We ran r²SCAN on copper at an interstitial site in monoclinic Li3In17N18 in Pm and found that its volume that one added Cu atom takes up is 10.9 Å³.